Ta3Co7FeAl (P3m1) by HSEsol → computed band gap 0.0 eV
Pt₇Fe₂ (P3̄1m) by EAM (force field) → lowest optical phonon at the zone centre (negative if imaginary) 65.74 cm⁻¹
Mo₂TaHfZr₄C₈ (C2/m) by BEEF-vdW → density of states within about 0.4 eV of the Fermi level 0.349 states/eV per atom
BiBa₂Sb₃Se₈ (Cm) by MS-PBEl → hole mass (harmonic mean over directions) 0.586 m_e
InTlTi₆N₂ (P4/mmm) by TPSS → reflectance at 589 nm 55.98 %, refractive index at 589 nm 4.368, extinction coefficient at 589 nm 3.299, refractive index at 193 nm 1.271, extinction coefficient at 193 nm 2.371
cubic zinc(II) selenide by PBEsol → Poisson's ratio (Hill average) 0.308, longitudinal speed of sound in a polycrystal 4.407 km/s, transverse speed of sound in a polycrystal 2.321 km/s, elastic Debye temperature 274.0 K [experiment: Poisson's ratio = 0.28 (zinc blende), longitudinal speed of sound = 4.27 km/s (298 K), transverse speed of sound = 2.46 km/s, Debye temperature = 271 K]
AgFeTaO₆ (P312) by r2SCAN → formation energy -1.6 eV/atom
HgCd₂Mg₃Se₆ (P3m1) by HSE06 → formation energy -1.0 eV/atom